First-principles data

formula & space group & method & atomic volume [Å3/atom] \\
\hline
Cu$_{4}$Pr$_{2}$CaP$_{4}$ & P$\bar{3}$m1, trigonal & r²SCAN & 18.6 \\
Ag2CdSiTe4 & I-4 & r²SCAN & 31.6 \\
Y$_{3}$C$_{2}$ & P$\bar{3}$m1, trigonal & r²SCAN & 21.3 \\
Mg6Au & Cmcm & r²SCAN & 21.0 \\